Computed values

Calculations on the SiH2OH* fragmentation step giving SiH2* + OH* on an Ru(10-15) slab with optB88-vdW//rev-vdW-DF2 (remark: not checked against measurements; a bond is so stretched that an adsorbate may be little more than its pieces) yield a ΔrE for separately adsorbed species of -0.02 eV. Calculations on the reaction SiH2OCH(CH2N(CH3)2)(CH3)* → dmap* + SiH2* on Ni-terminated δ-Ni2Si(100) (axes b < a < c) (dmap: 1-dimethylamino-2-propoxide) with rev-vdW-DF2 (remark: not checked against measurements) yield a ΔrE for separately adsorbed species of 0.43 eV. Calculations on BH2N(C(CH3)(NCH3))(CH3)* → Me-amd* + BH2* on the Rh(111) surface (Me-amd: N,N'-dimethylacetamidinate) with rev-vdW-DF2 (remark: not checked against measurements) yield a ΔrE for separately adsorbed species of 0.39 eV. Calculations on the reaction SiHSiH3(g) + H* → SiH2(SiH3)* (insertion in a surface bond) at a surface Ge atom next to Si on H-covered Si(001)-2×1 (2.36 nm² cell) with HSE06-D3(BJ)//r²SCAN+rVV10 (remark: not checked against measurements; a structure isn't fully relaxed) yield a reaction energy relative to the separated reactants of -3.26 eV. With ωB97M-V//r²SCAN+rVV10, we obtain for the reaction O-H* + Hf(OtBu)4 → O-Hf(OtBu)3* + tBuOH (Hf(OtBu)4 = tetrakis(tert-butoxo)hafnium) at a full inhibitor layer of bis(dimethylamino)dimethylsilane (bound by SiMe2(NMe2)2 + H* → SiC4H12N* + C2H7N; 1.7 per nm²) on amorphous HfO2 surface with an OH density of 6.7 nm⁻² (1.19 nm² cell) (remark: not checked against measurements; a surface atom is drawn up, over an unknown barrier; one patch of a glass that a learned potential made) a reaction energy from the separated reactants to the adsorbed products of -0.05 eV and a ΔE_rxn (separated reactants → separated products) of 0.41 eV. Calculations on the reaction O-H* + HfCp(NMe2)3 → O-Hf(C5H5)(NMe2)2* + HNMe2 (HfCp(NMe2)3 = (cyclopentadienyl)tris(dimethylamido)hafnium) at a full inhibitor layer of methanesulfonic acid (bound by MeSO3H + OH* → CH3SO3* + H2O; 3.4 per nm²), less one molecule per cell, on amorphous SiO2 surface with an OH density of 4.1 nm⁻² (1.45 nm² cell) with r²SCAN+rVV10 (remark: not checked against measurements; a spectator ligand has slipped on or left its metal; one patch of a glass that a learned potential made; the slab has a lower form) yield a reaction energy from the separated reactants to the adsorbed products of -0.43 eV. Calculations on the surface step CH2CHCH2* + O* → CH2CHCH* + OH* on the (111) face of nickel with rev-vdW-DF2 (remark: not checked against measurements) yield a ΔrE for separately adsorbed species of 0.22 eV. With optB88-vdW//rev-vdW-DF2, we obtain for the surface reaction Co(CH3C(O)CHC(CH2)O)_ads → Co_ads + CH3C(O)CHC(CH2)O_ads on Co(0001) (remark: this method puts whole depositions too far uphill) a ΔrE for separately adsorbed species of 0.34 eV. Calculations on the reaction C=C + HF → C(F)-CH of one molecule with one C=C bond in hydrogenated amorphous carbon (a-C:H) with 36% H (modelled as C96H54) (at one 1.34 Å bond picked for a low transition state, with the attacked C bonded to 3 C, and the double bond's other C to 1 H and 2 C at angles of 116° and 128° to the bond) with rev-vdW-DF2 on r²SCAN+rVV10 geometries (remark: the same calculation in r2SCAN+rVV10 missed its lab check on reaction energies; the glass is a bond-switching model) yield an overall reaction energy from the free gas molecule and guest-free glass to the product (negative if downhill) of -0.71 eV. With rev-vdW-DF2//r²SCAN+rVV10, we obtain for the reaction O-H* + O-GaMe2* → (O)2GaMe* + CH4 (later ligand exchange; following O-H* + GaMe3 → O-GaMe2* + CH4; the grafted Ga is bonded to two O of the surface) on amorphous InGaZnO4 surface with an OH density of 6.9 nm⁻² (1.16 nm² cell) (remark: not checked against measurements; one patch of a glass that a learned potential made) a reaction energy including product desorption, at the best site found of 0.20 eV. With RPBE//rev-vdW-DF2, we obtain for the surface reaction SiH2I2(a) → SiHI2(a) + H(a) on the Si termination of hexagonal MoSi2(10-11) (remark: not checked against measurements; the surface itself rearranges; an adsorbate has partly split) a ΔrE for separately adsorbed species of -0.73 eV. Calculations on NH3* + I* -> NH2* + HI* on Al/Co-terminated CoAl (110) with rev-vdW-DF2 (remark: not checked against measurements) yield a ΔrE for separately adsorbed species of 1.84 eV. With rev-vdW-DF2, we obtain for SiHCl2(ads) → SiHCl(ads) + Cl(ads) on Si-terminated PtSi(011) (axes b < a < c) (remark: not checked against measurements) a ΔrE for separately adsorbed species of -0.33 eV. Calculations on the reaction [C4H7O]* + MoCl5 → Cl* + [C4H7O]MoCl4* at a full inhibitor layer of butanal (bound by butanal → C4H7O* + ½ H2; 5.9 per nm²), less one molecule per cell, on bare Mo(110) (1.54 nm² cell) with rev-vdW-DF2//r²SCAN+rVV10 (remark: not checked against measurements) yield a reaction energy from the separated reactants to the adsorbed products of -1.40 eV. Calculations on the reaction OH* + EtOH → OEt* + H2O (EtOH = ethanol) on amorphous Ta2O5 with 4.7 OH per nm² (1.27 nm² cell) with ωB97M-V//r²SCAN+rVV10 (remark: not checked against measurements; one patch of a glass that a learned potential made; the slab has a lower form) yield a reaction energy from the separated reactants to the adsorbed products of -0.97 eV, a ΔE_rxn (separated reactants → separated products) of -0.33 eV and a reaction energy for desorption of the gaseous product of 0.65 eV. Calculations on the reaction NH2* + iPrOH → OiPr* + NH3 (iPrOH = isopropanol) on amorphous Si3N4 surface with 4.3 NH2 nm⁻² and 4.3 NH nm⁻² (1.16 nm² cell) with ωB97M-V//r²SCAN+rVV10 (remark: not checked against measurements; its edge-sharing tetrahedra may be unusually reactive; one patch of a glass that a learned potential made; the slab has a lower form) yield a reaction energy from the separated reactants to the adsorbed products of -1.26 eV, a ΔE_rxn (separated reactants → separated products) of -0.74 eV and a reaction energy for desorption of the gaseous product of 0.51 eV. With RPBE//rev-vdW-DF2, we obtain for CH2CH* → CH2C* + H* on W(110) (remark: not checked against measurements) a ΔrE for separately adsorbed species of -0.21 eV. Calculations on the reaction PhCOOH → C7H5O2* + H* (by O-H scission; PhCOOH = benzoic acid) on clean Cu(111) (0.88 nm² cell) with r²SCAN+rVV10 (remark: not checked against measurements) yield an E(adsorbed products) − E(separated reactants), with the surface annealed of -1.26 eV. Calculations on the reaction Ti(CH2)* → Ti* + CH2* on Si-terminated TiSi(210) (axes b < c < a) with r²SCAN+rVV10//rev-vdW-DF2 (remark: this method puts whole depositions too far uphill) yield a ΔrE for separately adsorbed species of 0.28 eV. Calculations on CH2(ads) → CH(ads) + H(ads) on Si-terminated IrSi(011) (axes b < a < c) with optB88-vdW//rev-vdW-DF2 (remark: not checked against measurements) yield a ΔrE for separately adsorbed species of 0.79 eV. With optB88-vdW//rev-vdW-DF2, we obtain for the splitting of Ta(CO)3* into Ta(CO)2* and CO* on the Al3Ta(110) surface with aluminum as the outermost layer (remark: this method puts whole depositions too far uphill) a ΔrE for separately adsorbed species of 0.90 eV. With rev-vdW-DF2, we obtain for the reaction SiClF2* → SiF2* + Cl* on Si-terminated NiSi2(111) (remark: not checked against measurements) a ΔrE for separately adsorbed species of 0.19 eV. With rev-vdW-DF2, we obtain for F–Si bond cleavage in adsorbed SiF on Ir(111), leaving F* and Si* (remark: not checked against measurements) a ΔrE for separately adsorbed species of 1.97 eV. Calculations on the reaction OctSH → C8H17S* + H* (by S-H scission; OctSH = 1-octanethiol) on amorphous Al2O3 surface with an OH density of 7.2 nm⁻² (2.22 nm² cell) with HSE06-D3(BJ)//r²SCAN+rVV10 (remark: not checked against measurements; one patch of a glass that a learned potential made; the slab has a lower form) yield a reaction energy from the separated reactants to the adsorbed products of -0.87 eV. Calculations on surface decomposition of NH2* to NH* + H* on the Si termination of TaSi2(10-12) with r²SCAN+rVV10//rev-vdW-DF2 (remark: not checked against measurements; the surface itself rearranges) yield a ΔrE for separately adsorbed species of -0.23 eV. With optB88-vdW//rev-vdW-DF2, we obtain for surface decomposition of AlH3F* to AlH2F* + H* on the Al termination of Al3Ti(110) (remark: this method puts whole depositions too far uphill) a ΔrE for separately adsorbed species of -0.09 eV. Calculations on Al(CH3)Br2* → AlBr2* + CH3* on the Al-terminated γ-TiAl (110) surface with rev-vdW-DF2 (remark: this method puts whole depositions too far uphill) yield a ΔrE for separately adsorbed species of 0.26 eV. Calculations on the reaction CH3* + H* → CH4(g) (recombinative desorption) at two neighbouring top atoms (N-CH3 and N-H) on otherwise H-terminated GaN(000-1) (H on three top atoms in four, 1.05 nm² cell) with r²SCAN+rVV10 (remark: not checked against measurements; its electronic state is in doubt) yield a ΔE_rxn (adsorbed products, before desorption) of 3.50 eV and an energy cost of desorbing the gaseous product from the surface of 0.19 eV. With r²SCAN+rVV10, we obtain for the reaction Si-N + HF → Si-F + H-N of one molecule with one Si-N bond in glassy Hf2Si2O5N2 (at one 1.71 Å bond picked for a low transition state, with the attacked Si bonded to 1 O and 3 N, and the leaving N to 1 Si and 2 Hf at angles of 122° and 130° to the bond) (remark: this method missed its lab check on reaction energies; a learned potential made the glass; the search is unsure in glasses with a metal; the molecule splits at another bond first; the attacked bond doesn't fully break) an overall reaction energy from the free gas molecule and guest-free glass to the product (negative if downhill) of -1.11 eV. Calculations on the reaction cyclo[CH2CH2CH2CHCH2CH2CHCH]* → cod* + H* on Al-terminated θ-CuAl2(001) (cod: 1,5-cyclooctadiene) with r²SCAN+rVV10//rev-vdW-DF2 (remark: not checked against measurements) yield a ΔrE for separately adsorbed species of 0.51 eV. With r²SCAN+rVV10//rev-vdW-DF2, we obtain for the reaction Al(N(CH3)2)(dmap)* → Al(N(CH3)2)* + dmap* on Al/Ni-terminated NiAl(110) (dmap: 1-dimethylamino-2-propoxide) (remark: this method puts whole depositions too far uphill) a ΔrE for separately adsorbed species of 1.16 eV. With optB88-vdW//rev-vdW-DF2, we obtain for the reaction Ti(CH3CH(CH3)O)3(NH3)* → Ti(CH3CH(CH3)O)3* + NH3* on N/Ti-terminated TiN(100) (remark: this method puts whole depositions too far uphill) a ΔrE for separately adsorbed species of 0.16 eV.